{"formula": "Fm-3m Au(100) on R-3m NaHoS2(10-14), fit 2", "xc": "r²SCAN+rVV10", "remark": "this method failed a lab check: work of separation", "ideal work of separation [J/m2]": 0.953}
{"formula": "La2O2Te (103)/RbCaF3 (110) interface", "xc": "r²SCAN+rVV10", "ideal work of separation [J/m2]": 0.781, "shortest nearest-neighbor distance across the interface [Å]": 2.32, "interface dipole barrier [eV]": 0.126}
{"formula": "Sb2Te3 (0001)/Cu3PSe4 (010) interface", "xc": "r²SCAN+rVV10", "ideal work of separation [J/m2]": 0.291, "shortest nearest-neighbor distance across the interface [Å]": 3.50, "interface dipole barrier [eV]": 0.00224}
{"formula": "Ta(110) on LaAlO3(10−14) (rhombohedral perovskite structure)", "xc": "r²SCAN+rVV10", "remark": "this method failed a lab check: a work of adhesion's change between two substrates", "ideal work of separation [J/m2]": 2.05, "W_adh (upper limit 2 × metal surface energy) [J/m2]": 2.05, "contact angle θ [deg]": 106}
{"formula": "bilayer NiPSe3", "xc": "r²SCAN+rVV10", "remark": "this method failed a lab check: work of separation", "W_sep [J/m2]": 0.274}
{"formula": "Bi2Te2Se (0001)/InP (111)A interface, coincidence cell 2", "xc": "r²SCAN+rVV10", "ideal work of separation [J/m2]": 0.384, "shortest nearest-neighbor distance across the interface [Å]": 3.20, "interface dipole barrier [eV]": -0.400}
{"formula": "PdSb2 (100)/RbH (100) interface", "xc": "r²SCAN+rVV10", "remark": "this method failed a lab check: work of separation", "ideal work of separation [J/m2]": 0.425}
{"formula": "Pb (111)/MnPS3 (001) interface", "xc": "r²SCAN+rVV10", "remark": "this method failed a lab check: work of separation", "ideal work of separation [J/m2]": 0.341}